Simulation summary

compound; symmetry; case; functional; remark; result
KCaBiI6; P312; (11-20) surface, 15.8 Å film; HSE12s; -; theoretical minimum direct band gap 2.933 eV
tetragonal Cs2NiBrCl5; I4mm; Te_Br center, 1 in 4; DFT (r2SCAN); doubtful; energy of substitution -2.0 eV